Calculated properties

cubic perovskite CsYbF3 [Pm-3m], (110) surface, ending in half a plane of F over CsYbF
functional: r²SCAN
perpendicular relaxation of the outermost fluorine atoms away from the slab's central plane: -0.28 Å

Mg6MnS8 [Fm-3m], (110) surface, ending in half a plane of S over half a plane of Mg, half a plane of S and Mg2MnS4
functional: r²SCAN
perpendicular relaxation of the outermost sulfur atoms away from the slab's central plane: 0.08 Å